Computed values

InGaB6N4P4 (Cm) by DFT (PBEsol) → volume 11.5 Å³/atom
Co2NiSi6 (I4/mmm) by MACE-MPA-0 (machine-learned potential) → volume 13.1 Å³/atom